First-principles data

compound & symmetry & theory & remark & formation energy from the elements [eV per atom] \\
\hline
rhombohedral Al4Pt3 & #166 & LDA & doubtful: it includes the strain energy of another functional's geometry & -0.95 \\
hexagonal AgAlNiPd3 & #187 & HSE06 & doubtful: it includes the strain energy of another functional's geometry & -0.31 \\
orthorhombic GeNi2Pd3Si4 & #38 & PBEsol & - & -0.35 \\
orthorhombic Al5Pt3Ti & #44 & PBEsol & - & -0.82 \\
trigonal Co4In3Y2 & #164 & AM05 & doubtful: it includes the strain energy of another functional's geometry & -0.08 \\
tetragonal Fe2InSi & #123 & vdW-DF2 & doubtful: it includes the strain energy of another functional's geometry & 0.46 \\
tetragonal Au4Bi4Ca & #87 & PBEsol+D3(BJ) & doubtful: it includes the strain energy of another functional's geometry & -0.23 \\
tetragonal CuOY3 & #127 & MACE-MPA-0 (machine-learned potential) & - & -1.26 \\
monoclinic ordered SrAuIn0.5Ga2.5 & #5 & PBEsol & - & -0.54 \\
monoclinic ordered Ag2Sn0.5Ge0.5SeTe2 & #8 & PET-MAD-S 1.6 (machine-learned potential) & - & -0.16 \\
Ca2Fe2Cu & Immm & AM05 & not the ground state; doubtful: it includes the strain energy of another functional's geometry & 0.33 \\
orthorhombic FeHf2Si & #38 & MACE-MPA-0 (machine-learned potential) & - & -0.57 \\